First-principles data

crystal	symmetry	method	result
HgMo(SO4)2	R-3	HSE06	largest unsigned sphere-projected magnetic moment among molybdenum sites 1.79 μB; largest unsigned sphere-projected magnetic moment among mercury sites 0.44 μB
Mn<sub>5</sub>V<sub>4</sub>W	P4/mmm, tetragonal	r²SCAN	imaginary dielectric function ε<sub>2</sub> (interband only) at 0.5 eV 65; imaginary dielectric function ε<sub>2</sub> (interband only) at 0.75 eV 35; imaginary dielectric function ε<sub>2</sub> (interband only) at 1 eV 30; imaginary dielectric function ε<sub>2</sub> (interband only) at 1.25 eV 26; imaginary dielectric function ε<sub>2</sub> (interband only) at 1.5 eV 21; imaginary dielectric function ε<sub>2</sub> (interband only) at 2 eV 18
MgY<sub>3</sub>Zn<sub>8</sub>	R3m, rhombohedral	r²SCAN	spectral extent of optical hyperbolicity 0.00 eV; mean interband ε″ (800–2500 nm) 56
As<sub>6</sub>O<sub>24</sub>SrTi<sub>4</sub>	R-3, rhombohedral	r²SCAN	elastic tensor component C<sub>15</sub> -0.7 GPa
Mg<sub>2</sub>RhSc<sub>2</sub>	I4/mmm, tetragonal	r²SCAN	Mg quadrupolar coupling magnitude 0.839 MHz; highest ν<sub>NQR</sub>(Mg) 0.252 MHz; principal EFG component V<sub>zz</sub> at the Rh site 0.53 ×10²¹ V/m²; asymmetry parameter η of the Rh EFG tensor 0.00
Ca<sub>2</sub>CuNiP<sub>2</sub>	P-6m2, hexagonal	r²SCAN	shear elastic modulus 51.6 GPa; elastic modulus 129 GPa; Poisson's ratio ν 0.25; calculated density 4.05 g/cm^3; inverse volume compressibility 83.7 GPa; universal elastic anisotropy index 0.30
Sn2Se3	Pnma	r2SCAN+rVV10	shortest Sn–Se distance 2.65 Å
MnAsO2	P-1	r2SCAN+U	occupation n_3d per Mn atom 5.0; occupied Mn 3d band centre relative to E<sub>F</sub> -4.88 eV; occupation n_4s per As atom 1.8; occupied As 4s band centre relative to E<sub>F</sub> -10.04 eV; occupation n_4p per As atom 2.4; occupied As 4p band centre relative to E<sub>F</sub> -3.99 eV
TiZn<sub>6</sub>Zr<sub>5</sub>	Cmmm, orthorhombic	r²SCAN	plasma frequency 1.67 eV; v<sub>F</sub>,rms 3.36 ×10⁵ m/s; electrical resistivity times electron MFP 61.7 ×10⁻¹⁶ Ω m²; ω<sub>p</sub>,min 1.62 eV; largest principal value of ω<sub>p</sub> 1.72 eV; ρ × λ (best axis) 59.1 ×10⁻¹⁶ Ω m²
As<sub>3</sub>S<sub>6</sub>Y	P2<sub>1</sub>/m, monoclinic	HSE06	calculated energy gap 1.3 eV
FeIrO<sub>4</sub>	I4<sub>1</sub>md, tetragonal	r2SCAN+U	N(E<sub>F</sub>) including spin-orbit coupling 0.31 per eV per atom
YZr2Co3	P4/mmm	r²SCAN	imaginary dielectric function ε<sub>2</sub> (interband only) at 3 eV 17; imaginary dielectric function ε<sub>2</sub> (interband only) at 5 eV 12
Rb2K2ZnSb2	R-3m	r2SCAN+rVV10	principal EFG component V<sub>zz</sub> at the Sb site 11.1 ×10²¹ V/m²; asymmetry parameter η of the Sb EFG tensor 0.00; Sb quadrupolar coupling magnitude 146 MHz; highest ν<sub>NQR</sub>(Sb) 43.7 MHz
NaBiMnCl6	P-31c	r2SCAN+U+rVV10	rate of change of the band gap with pressure -11.8 meV/GPa; calculated V(dE_g/dV) 0.29 eV; calculated direct band gap deformation potential ∂E<sub>g</sub>,dir/∂ln V 0.29 eV; logarithmic volume derivative of the magnetic moment 0.01; inverse volume compressibility 24.7 GPa
C<sub>12</sub>H<sub>13</sub>N<sub>3</sub>O<sub>6</sub>	P2<sub>1</sub>, monoclinic	r2SCAN+rVV10	shortest H–O distance 0.98 Å; shortest C–H distance 1.08 Å; shortest O–N distance 1.23 Å; shortest C–N distance 1.32 Å; NN N–N separation 1.35 Å; NN C–C separation 1.38 Å
Na2UTe2O10	C2/m	r2SCAN shifted to the HSE06 gap	long-wavelength refractive index 1.85; high-frequency relative permittivity 3.43; index of refraction n for 589 nm light 1.89; optical birefringence (λ → ∞) 0.073; birefringence at a wavelength of 589 nm 0.068; V<sub>d</sub> 30
As<sub>2</sub>SSe<sub>2</sub>	C2/m, monoclinic	r2SCAN+rVV10	incompressibility 22 GPa
C<sub>12</sub>H<sub>8</sub>O<sub>2</sub>N<sub>4</sub>	C2/m, monoclinic	r2SCAN+rVV10	energy separation ΔE to the next valence band 0.35 eV
CrLa<sub>4</sub>OSe<sub>6</sub>	Pmn2<sub>1</sub>, orthorhombic	r²SCAN	average partial charge on lanthanum by Bader partitioning 1.90 e; average partial charge on chromium by Bader partitioning 1.08 e; average partial charge on oxygen by Bader partitioning -1.38 e; average partial charge on selenium by Bader partitioning -1.22 e
Pt<sub>2</sub>ScZn	I4/mmm, tetragonal	r²SCAN	calculated fundamental gap including spin–orbit effects 0.00 eV
Hf<sub>4</sub>MnRu<sub>3</sub>	Pmmm, orthorhombic	r²SCAN	N(E<sub>F</sub>) including spin-orbit coupling 0.32 per eV per atom; cohesive energy E<sub>c</sub> including the spin-orbit interaction 6.36 eV atom⁻¹
Sr<sub>2</sub>TiO<sub>4</sub> (distrontium titanate)	P2<sub>1</sub>/c, monoclinic	r²SCAN	m<sub>e</sub>* 1.80 m_0
K2GaB5O10·4H2O	C2221	r2SCAN shifted to the HSE06 gap	n (E ∥ a, λ = 589 nm) 1.50; n<sub>b</sub>(589 nm) 1.49; RI at 589 nm (along c) 1.52
AsBaO<sub>6</sub>Pt	P312, trigonal	r²SCAN	local magnetic moment on Pt 0.29 μB